DFT results

SiO2(101) (α-cristobalite, single SiOH: 4.9 nm⁻²), N atom (in C8H20MoN3; bonded to 2 H and Mo; accepting an H bond from O) of the adsorbed product of the step O-Mo(NtBu)2(NMe2)* + NH3 → O-Mo(NtBu)2(NH2)* + HNMe2 (earlier: Mo(NtBu)2(NMe2)2 binds at O-H and loses NMe2 as HNMe2), surface coverage 0.61 nm⁻² by PBEsol ΔSCF on r2SCAN+rVV10 geometries (remark: not checked against measurements; the product may have lower forms) → nitrogen 1s core-electron binding energy shift (ΔCEBE) from N bonded to 3 H in gaseous NH3 -1.38 eV
wurtzite GaN (P63mc), As on N's site next to As on N's site, charge +2, atom: N with 4 Ga at 1.91 to 1.98 Å, 3.5 Å from the defect by HSE06 ΔSCF on r2SCAN geometries (remark: such values missed their lab check) → ΔBE(N 1s) vs. defect-free bulk 0.83 eV